Simulation summary

FeCoAs<sub>4</sub> in P2/m, No. 10 by r²SCAN → density 7.49 g/cm³, energy above competing phases 18 meV/atom, cohesive energy 3.69 eV/atom, states at Fermi level 0.12 per eV per atom
Ca<sub>3</sub>N<sub>2</sub> in P-3m1, No. 164 by r²SCAN → density 2.87 g/cm³, energy above competing phases 87 meV/atom, cohesive energy 4.03 eV/atom; vs measured: Ca3N2 (α, Ia-3): density 2.67 g/cm³ (X-ray)
SrCaH4 in P21/m by r²SCAN → density 2.74 g/cm³, energy above competing phases 12 meV/atom, cohesive energy 2.86 eV/atom
Sc<sub>2</sub>InS in R-3m, No. 166 by r²SCAN → density 4.70 g/cm³, energy above competing phases 22 meV/atom, states at Fermi level 0.50 per eV per atom